compound  space group  theory  computed band gap [eV]
Mo2Ga2FeLiO8  Cm, monoclinic  r2SCAN+U  1.69
W3Ti  Fm-3m, cubic  r2SCAN  0.00